First-principles data

compound; space group; system; functional; remark; result
Pt(111) with 0.9×10¹⁴ F/cm² on its terrace; -; etch step *Pt + *F → PtF(g) (the Pt is an adatom, and takes F from the terrace), surface unit cell of 1.07 nm²; r2SCAN+rVV10; "its electronic state is in doubt; the saddle may be that of another motion"; "Bader charge of the reacting Pt atom in the activated complex 0.00 e; Bader charge of the reacting F atom in the activated complex -0.61 e"
gas-phase dissociative electron attachment e⁻ + LaCl3(NHMe2) → LaCl2(NHMe2)⁻ + Cl; -; -; B2GP-PLYP-D3(BJ)//ωB97X-D3(BJ); not checked against measurements; thermochemical threshold Eth(0 K) 4.98 eV
gas-phase reaction InMe(NH2)2 → In(NH2)2 + Me; -; -; a collision-limit estimate on ωB97M(2)//PBE0-D3(BJ); not checked against measurements; "upper-bound log10 k(p→∞) at 200 °C, with k in s⁻¹ -12.5; upper-bound log10 k(p→∞) at 300 °C, with k in s⁻¹ -7.2; upper-bound log10 k(p→∞) at 400 °C, with k in s⁻¹ -3.5"
ordered Hf0.5Zr0.5O2; Pc; V_Zr defect, polar orthorhombic phase, Hf and Zr in alternate (001) planes, charge -1, spin 1/2, about C1 symmetry, nucleus: Zr with 7 O at 2.09 to 2.32 Å, 2.98 Å from the atom with the most spin; HSE06 hybrid DFT; "the state is in doubt; the isotropic part lacks core polarization"; ⁹¹Zr anisotropic hyperfine coupling constant b (A∥ = a + 2b) -4.13 MHz
otherwise H-terminated 4H-SiC(000-1) with bilayer steps; -; reaction SiH2(g) + CH3* → CH2(SiH3)* (insertion in a surface bond) at a surface Si atom at a step's edge, neighbouring Si atom carrying H, lateral cell area 2.62 nm²; transition-state theory on HSE06-D3(BJ)//r2SCAN+rVV10; "not checked against measurements; a structure isn't fully relaxed"; "log10(rate/s⁻¹) per free site from the gas at 1 Torr, 1100 °C 0.9; log10(rate/s⁻¹) per free site from the gas at 1 Torr, 1350 °C 1.3; log10(rate/s⁻¹) per free site from the gas at 1 Torr, 1600 °C 1.5"
alpha-quartz SiO2; P3221; vacancy of Si, charge -4, atom: O with 1 Si at 1.54 Å, 1.7 Å from the defect; HSE06 ΔSCF on r2SCAN geometries; "such values missed their lab check; an unsure alignment"; EB(O 1s) − EB(O 1s, perfect crystal) -6.80 eV
the product complex of the gas-phase reaction Si(CH3)2(N(CH3)2)2 + B(OH)(OSiH3)2 → Si(CH3)2(N(CH3)2)(OB(OSiH3)2) + HN(CH3)2; -; "singlet; second reactant: a molecular model of boron's hydroxyl; surface modeled: silica"; ωB97X-D3(BJ); -; "Si-N bond length (bond that breaks during the reaction) 3.34 Å; Si–N Mayer BO (bond cleaved in the reaction) 0.00; H-O bond length (bond that breaks during the reaction) 2.50 Å; H–O Mayer BO (bond cleaved in the reaction) 0.00; r_Si–O (bond formed during the reaction) 1.64 Å; Si-O Mayer bond order (bond formed by the reaction) 1.17"
WSi2; I4/mmm; free-standing 0.58 nm diameter [110] nanowire, 9 atoms per repeat, as W3Si6, 300 K, current along the wire; RPBE on rescaled r2SCAN geometries; "not checked against measurements; partly reconstructed from the ideal cut"; "ballistic-limit conductance (chemical potential shift Δμ = -0.2 eV) 1.76 G₀; ballistic-limit conductance (chemical potential shift Δμ = -0.1 eV) 2.41 G₀; ballistic-limit conductance (chemical potential shift Δμ = +0.1 eV) 4.50 G₀; ballistic-limit conductance (chemical potential shift Δμ = +0.2 eV) 4.01 G₀"